Computed values

Calculations on Sc2Co3Ga (space group R-3m) (at 2.5 GPa) with hybrid DFT (HSE06) yield an average volume per atom of 13.6 Å³ per atom.